Computed values

RPBE//rev-vdW-DF2 gives AlHI₂ adsorbate on Al/Cu-terminated η2-CuAl(001) slab (axes b < c < a) (remark: the same calculation in rev-vdW-DF2 missed its lab check on binding energies) a harmonic free energy of adsorption at 10 Pa (200 °C) of -0.12 eV, a harmonic free energy of adsorption at 10 Pa (300 °C) of 0.15 eV and a harmonic free energy of adsorption at 10 Pa (400 °C) of 0.42 eV.

LDA predicts that an α-In₂Se₃-type monolayer of AlInSe₃ (Se-Al-Se-In-Se from the bottom) (top-tetrahedral reversed form strained to the lattice of the bottom-tetrahedral polar form) (remark: not checked against measurements) has a valence band maximum relative to the vacuum above of -5.409 eV and a conduction band minimum relative to the vacuum above of -4.058 eV.